compound	symmetry	theory	remark	ΔH_mix relative to In3Ga3PAs5 (R3) and Al3Ga3PAs5 (R3) [meV atom⁻¹]
Al2InGa3PAs5	R3	LDA	doubtful: it includes the strain energy of another functional's geometry	-1.022